{"compound": "CaV2Ga4", "space_group": "I4/mmm", "system": "(101) surface, 4.0 Å film", "method": "r²SCAN", "workfunction [eV]": 4.6}
{"compound": "TiPd8", "space_group": "I4/mmm", "system": "(001) slab, 3.9 Å film", "method": "BLYP", "workfunction [eV]": 4.5}
{"compound": "W3MoCr2", "space_group": "P4/mmm", "system": "(101) surface, 11.6 Å film", "method": "HSEsol", "workfunction [eV]": 4.3}
{"compound": "rock-salt GaTe", "space_group": "Fm-3m", "system": "(001) surface, 17.4 Å film", "method": "vdW-DF-cx", "workfunction [eV]": 4.7}
{"compound": "Sr2CuGe2", "system": "(010)-oriented film, about 9 Å thick (on the ordered crystal's own axes), with La for the outermost Sr", "method": "HSEsol", "workfunction [eV]": 3.1}
{"compound": "SrPdAl3", "space_group": "I4mm", "system": "(100) surface, 8.7 Å film", "method": "HSE", "workfunction [eV]": 3.7}
{"compound": "CoPt2Ni3", "space_group": "P3m1", "system": "(11-20) slab, 3.9 Å film", "method": "GGA-PBEsol", "workfunction [eV]": 5.0}
{"compound": "ZrCoNiSn", "space_group": "F-43m", "system": "(110) surface, 4.4 Å film", "method": "HSE", "workfunction [eV]": 3.8}
{"compound": "BaCuZn2", "space_group": "R3m", "system": "(11-20) slab, 6.5 Å film", "method": "GGA-PBEsol", "workfunction [eV]": 2.3}
{"compound": "BaPdSi3", "space_group": "I4mm", "system": "(100) slab, 8.7 Å film", "method": "HSE", "workfunction [eV]": 3.6}
{"compound": "Ti2RuAu", "space_group": "P4/mmm", "system": "(110) slab, 8.6 Å film", "method": "r2SCAN+SOC", "workfunction [eV]": 4.4}
{"compound": "SrMnSb2", "space_group": "P4/nmm", "system": "(101) surface, 12.2 Å film", "method": "GGA-PBEsol", "remark": "not the ground state", "workfunction [eV]": 4.0}
{"compound": "UAu2Al2", "space_group": "Cmme", "system": "(110) slab, 4.3 Å film", "method": "GGA-PBEsol", "remark": "not the ground state", "workfunction [eV]": 4.2}
{"compound": "Hf4SbAsP2", "space_group": "P-6m2", "system": "(11-20) surface, 5.6 Å film", "method": "r²SCAN", "workfunction [eV]": 4.1}
{"compound": "LuFe4Ge2", "space_group": "P42/mnm", "system": "(100) surface, 10.5 Å film", "method": "HSE", "remark": "doubtful", "workfunction [eV]": 4.5}
{"compound": "SrPd4Si2", "space_group": "P42/mnm", "system": "(001) slab, 5.6 Å film", "method": "HSE12s", "workfunction [eV]": 3.7}
{"compound": "GaAlB2P4", "space_group": "Cm", "system": "(010) surface, 5.2 Å film", "method": "r²SCAN", "workfunction [eV]": 5.5}
{"compound": "Y4AuAl3", "space_group": "P4/mmm", "system": "(110) surface, 7.6 Å film", "method": "HSE", "workfunction [eV]": 3.6}
{"compound": "Ta4Ru", "space_group": "I4/m", "system": "(110) slab, 10.2 Å film", "method": "HSE", "workfunction [eV]": 4.1}
{"compound": "GdPt2Si2", "space_group": "P4/nmm", "system": "(100) surface, 6.3 Å film", "method": "r²SCAN", "workfunction [eV]": 4.4}
{"compound": "CaSc2Pt3", "space_group": "P4/mmm", "system": "(110) surface, 9.2 Å film", "method": "GGA-PBEsol", "workfunction [eV]": 3.4}
{"compound": "ZnSnSbBi", "space_group": "R3m", "system": "(11-20) slab, 6.8 Å film", "method": "r2SCAN+SOC", "workfunction [eV]": 4.7}
{"compound": "Mo5Pt4", "space_group": "I4/mmm", "system": "(110) slab, 17.7 Å film", "method": "GGA-PBEsol", "workfunction [eV]": 4.6}
{"compound": "WMo3Ru4", "space_group": "P-6m2", "system": "(11-20) slab, 5.5 Å film", "method": "r²SCAN", "workfunction [eV]": 4.4}
{"compound": "YVGe", "space_group": "P4/nmm", "system": "(100) slab, 9.6 Å film", "method": "LDA", "workfunction [eV]": 3.8}
{"compound": "Y5RuCu4", "system": "(110)-oriented film, about 7 Å thick", "method": "HSE", "workfunction [eV]": 3.3}
{"compound": "NiSiP2", "space_group": "P3m1", "system": "(11-20) slab, 3.4 Å film", "method": "r2SCAN+rVV10", "workfunction [eV]": 5.2}
{"compound": "Ni2AuCu", "space_group": "P4mm", "system": "(110) surface, 7.7 Å film", "method": "r²SCAN", "workfunction [eV]": 4.9}
{"compound": "half-Heusler ZrRuSb", "system": "(110) slab, 11.1 Å film", "method": "GGA-PBEsol", "workfunction [eV]": 3.9}
{"compound": "LiTaO3", "space_group": "Cmcm", "system": "(010) slab, 15.1 Å film", "method": "GGA-PBEsol", "workfunction [eV]": 5.4}
{"compound": "Zr5Ru", "space_group": "C2/m", "system": "(100) slab, 15.4 Å film", "method": "r²SCAN", "workfunction [eV]": 3.4}
{"compound": "Sc6MoAs2", "space_group": "P-62m", "system": "(10-10) slab, 18.8 Å film", "method": "r²SCAN", "workfunction [eV]": 2.8}